DFT results

We ran r2SCAN+rVV10 on triclinic C₇H₅AlCl₂O₂ in P1̄ and found that its shear elastic modulus is 3.5 GPa, its Young's modulus E is 9.4 GPa, its Poisson's ratio (μ) is 0.36, its volumetric mass density is 1.66 g cm⁻³, its bulk modulus under hydrostatic loading is 10.8 GPa and its A^U is 6.0. When monoclinic BeNa₂RbF₆ in C2/c is calculated with r2SCAN meta-GGA, the shortest Be–F bond length is 1.54 Å, the NN F–F separation is 1.96 Å, the shortest Na–F bond length is 2.15 Å and the shortest Rb–F bond length is 2.77 Å. We ran r2SCAN meta-GGA on monoclinic TaLaN₃ in C2/m and found that its average La Bader charge is 1.94 e, its average Ta Bader charge is 2.51 e and its average N Bader charge is -1.48 e. We ran r2SCAN meta-GGA on orthorhombic Zn₃La₃Si in Imm2 (remark: metallic, and in good metals electrons carry most of the heat) and found that its bulk modulus divided by modulus of rigidity is 2.15, its longitudinal acoustic velocity is 3.83 km s⁻¹, its transverse elastic wave velocity vt is 2.05 km s⁻¹, its average sound velocity is 2.29 km s⁻¹, its characteristic Debye temperature Θ is 231 K and its glass limit of κ_lat is 0.51 W/(m·K). We ran r2SCAN meta-GGA on tetragonal SnAuNb₂ in I4/mmm and found that its imaginary part of the interband dielectric function at 0.5 eV is 34, its imaginary part of the interband dielectric function at 0.75 eV is 34, its imaginary part of the interband dielectric function at 1 eV is 33, its imaginary part of the interband dielectric function at 1.25 eV is 34, its imaginary part of the interband dielectric function at 1.5 eV is 27 and its imaginary part of the interband dielectric function at 2 eV is 20. We ran r2SCAN meta-GGA on Hf3TaN2 in Cmcm and found that its imaginary part of the interband dielectric function at 0.5 eV is 35, its imaginary part of the interband dielectric function at 0.75 eV is 26, its imaginary part of the interband dielectric function at 1 eV is 24, its imaginary part of the interband dielectric function at 1.25 eV is 17, its imaginary part of the interband dielectric function at 1.5 eV is 15 and its imaginary part of the interband dielectric function at 2 eV is 13. When monoclinic ZnCa₂SbP in P2₁/m is calculated with r2SCAN+rVV10, the shortest Zn–P bond length is 2.25 Å, the shortest Zn–Sb bond length is 2.61 Å and the shortest Ca–P bond length is 2.79 Å. We ran r2SCAN meta-GGA on tetragonal IrNi₂MgC in P4/mmm and found that its mean atomic volume is 11.8 Å³/atom.